Calculated properties

compound	symmetry	system	theory	remark	result
Sr2PdO3 (strontium palladium oxide)	Immm	free carriers (electrons)	r2SCAN + SOC	The undoped crystal's own electrons and holes change the coefficient by 10 μV/K or more up to 10¹⁹ per cm³ at 600 K and up to 10²⁰ at 900 K, and the second set's often at heavier doping and lower temperature too. Those values hang on the gap, and on giving electrons and holes the same relaxation time. r2SCAN usually makes a gap too narrow. HSE06 gives these bands a gap of 2.03 eV	thermoelectric power at 900 K and a carrier density of 1e+18 cm⁻³ -236 uV/K; thermoelectric power at 900 K and a carrier density of 1e+19 cm⁻³ -277 uV/K; thermoelectric power at 900 K and a carrier density of 1e+20 cm⁻³ -296 uV/K; thermoelectric power at 900 K and a carrier density of 1e+21 cm⁻³ -118 uV/K
ZnTaO3 (zinc tantalum oxide)	P-1	free carriers (electrons)	HSE06 + SOC	-	thermoelectric power at 900 K and a carrier density of 1e+18 cm⁻³ -672 uV/K; thermoelectric power at 900 K and a carrier density of 1e+19 cm⁻³ -474 uV/K; thermoelectric power at 900 K and a carrier density of 1e+20 cm⁻³ -282 uV/K; thermoelectric power at 900 K and a carrier density of 1e+21 cm⁻³ -120 uV/K
BiAl2Se4 (bismuth aluminum selenide)	P4/nnc	free carriers (electrons)	HSE06 + SOC	-	thermoelectric power at 900 K and a carrier density of 1e+18 cm⁻³ -708 uV/K; thermoelectric power at 900 K and a carrier density of 1e+19 cm⁻³ -510 uV/K; thermoelectric power at 900 K and a carrier density of 1e+20 cm⁻³ -310 uV/K; thermoelectric power at 900 K and a carrier density of 1e+21 cm⁻³ -97 uV/K
Tl2TeCl6	Fm-3m	free carriers (electrons)	r2SCAN + SOC	-	thermoelectric power at 900 K and a carrier density of 1e+18 cm⁻³ -703 uV/K; thermoelectric power at 900 K and a carrier density of 1e+19 cm⁻³ -504 uV/K; thermoelectric power at 900 K and a carrier density of 1e+20 cm⁻³ -308 uV/K; thermoelectric power at 900 K and a carrier density of 1e+21 cm⁻³ -118 uV/K
RbSmO2	R-3m	electrons	HSE	-	thermoelectric power at 900 K and a carrier density of 1e+18 cm⁻³ -673 uV/K; thermoelectric power at 900 K and a carrier density of 1e+19 cm⁻³ -475 uV/K; thermoelectric power at 900 K and a carrier density of 1e+20 cm⁻³ -281 uV/K; thermoelectric power at 900 K and a carrier density of 1e+21 cm⁻³ -114 uV/K
Zn3BeSe4 (zinc beryllium selenide)	I-42m	holes	r2SCAN + SOC	-	thermoelectric power at 900 K and a carrier density of 1e+18 cm⁻³ 677 uV/K; thermoelectric power at 900 K and a carrier density of 1e+19 cm⁻³ 480 uV/K; thermoelectric power at 900 K and a carrier density of 1e+20 cm⁻³ 288 uV/K; thermoelectric power at 900 K and a carrier density of 1e+21 cm⁻³ 133 uV/K
tellurite (TeO2)	-	holes	HSE06 + SOC	-	thermoelectric power at 900 K and a carrier density of 1e+18 cm⁻³ 649 uV/K; thermoelectric power at 900 K and a carrier density of 1e+19 cm⁻³ 452 uV/K; thermoelectric power at 900 K and a carrier density of 1e+20 cm⁻³ 258 uV/K; thermoelectric power at 900 K and a carrier density of 1e+21 cm⁻³ 94 uV/K
Mg6CdZnO8	P4/mmm	holes	r2SCAN + SOC	-	thermoelectric power at 900 K and a carrier density of 1e+18 cm⁻³ 616 uV/K; thermoelectric power at 900 K and a carrier density of 1e+19 cm⁻³ 418 uV/K; thermoelectric power at 900 K and a carrier density of 1e+20 cm⁻³ 222 uV/K; thermoelectric power at 900 K and a carrier density of 1e+21 cm⁻³ 91 uV/K
Sr-Rh-Ga compound SrRh2Ga2	Fddd	free carriers (electrons)	HSE06 + SOC	-	thermoelectric power at 900 K and a carrier density of 1e+18 cm⁻³ -48 uV/K; thermoelectric power at 900 K and a carrier density of 1e+19 cm⁻³ -59 uV/K; thermoelectric power at 900 K and a carrier density of 1e+20 cm⁻³ -145 uV/K; thermoelectric power at 900 K and a carrier density of 1e+21 cm⁻³ -150 uV/K
In2O3 (indium oxide)	Pnma	holes	r2SCAN + SOC	The undoped crystal's own electrons and holes change the coefficient by 10 μV/K or more up to 10¹⁸ per cm³ at 600 K and up to 10¹⁹ at 900 K, and the second set's often at heavier doping and lower temperature too. Those values, of which some even have their sign reversed, hang on the gap, and on giving electrons and holes the same relaxation time. r2SCAN usually makes a gap too narrow. HSE06 gives these bands a gap of 1.68 eV	thermoelectric power at 900 K and a carrier density of 1e+18 cm⁻³ -393 uV/K; thermoelectric power at 900 K and a carrier density of 1e+19 cm⁻³ 510 uV/K; thermoelectric power at 900 K and a carrier density of 1e+20 cm⁻³ 479 uV/K; thermoelectric power at 900 K and a carrier density of 1e+21 cm⁻³ 285 uV/K
β-Ge3N4	-	free carriers (electrons)	HSE06 + SOC	-	thermoelectric power at 900 K and a carrier density of 1e+18 cm⁻³ -470 uV/K; thermoelectric power at 900 K and a carrier density of 1e+19 cm⁻³ -276 uV/K; thermoelectric power at 900 K and a carrier density of 1e+20 cm⁻³ -110 uV/K
tetragonal YOF	-	holes	r2SCAN + SOC	-	thermoelectric power at 900 K and a carrier density of 1e+18 cm⁻³ 870 uV/K; thermoelectric power at 900 K and a carrier density of 1e+19 cm⁻³ 672 uV/K; thermoelectric power at 900 K and a carrier density of 1e+20 cm⁻³ 474 uV/K; thermoelectric power at 900 K and a carrier density of 1e+21 cm⁻³ 275 uV/K